Simulation summary

1. Y2Ni4ZnAs3 [C222], Co(Ni) (site 2 of 3), 1 of 12 replaced: MACE-MPA-0 (machine-learned potential) substitution energy 0.27 eV
2. HgZn2O3 [Fdd2], In(Zn) (site 1 of 3), 1 of 8 replaced: DFT (LDA) (remark: doubtful: it includes the strain energy of another functional's geometry) substitution energy -0.07 eV
3. Zn4SSe2Te [Amm2], In substituting for Zn (next to 2 Se and 2 Te), 1 in 16: r²SCAN+D3(BJ)-ATM+SOC (remark: doubtful: it includes the strain energy of another functional's geometry) substitution energy 1.80 eV
4. ZnN6 [P1], Al(Zn), 1 of 4 replaced: DFT-HSE06 (remark: doubtful: the cells may differ in a second way, such as a distortion that only some of them made, so their differences needn't come from the stated change) substitution energy 0.17 eV
5. Y6NiIn2 [P-62m], Ta substituting for Y (14-fold site), 1 in 18: TM (remark: doubtful: it includes the strain energy of another functional's geometry) substitution energy 1.24 eV
6. KZnP [P63/mmc], As(P), 1 of 8 replaced: DFT-PBEsol substitution energy 0.07 eV
7. LaPtPdIn [P-6m2], Au(Pt), 1 of 8 replaced: MS1 (remark: doubtful: it includes the strain energy of another functional's geometry) substitution energy 0.28 eV
8. ScCuZnAl [F-43m], Ti substituting for Sc, 1 in 8: DFT-HSE06 (remark: doubtful: it includes the strain energy of another functional's geometry) substitution energy 0.88 eV